Crystal  Symmetry  System  Functional  Remark  Net spin moment of the cell [μB]  Largest spin moment on one atom [μB]
Ca4IrO6  #167  substitutional Hf impurity at the Ca site (Hf_Ca) (6-fold site), site fraction 1/16  GGA-PBEsol  -  2  0.340
Ba2MgMoO6  Fm-3m  Cl substituting for O, 1 in 24  r²SCAN  doubtful  0.482  0.175
magnesium metasilicate post-perovskite  -  substitutional Rh impurity at the Mg site (Rh_Mg), site fraction 1/12  r2SCAN+rVV10  -  1  0.704
2H-ScCuO2  P63/mmc  Ca substituting for Sc, 1 in 8  r²SCAN  -  1  0.126
ordered Mg0.75Hg0.25S  #31  substitutional Ag impurity at the Mg site (Ag_Mg) (site 2 of 2), site fraction 1/12  GGA-PBEsol  -  1  0.200
kesterite copper zinc germanium sulfide  #82  substitutional Ni impurity at the Cu site (Ni_Cu) (site 2 of 2), with 25% nickel  PBEsol+U  -  1  0.946
K2LiGaAs2  #64  substitutional Zn impurity at the Ga site (Zn_Ga), site fraction 1/4  GGA-PBEsol  doubtful  0.302  0.025
Al2NP  #160  neutral missing Al atom (v_Al) (4-fold site), supercell of 52 atoms  mBJ  -  1  0.282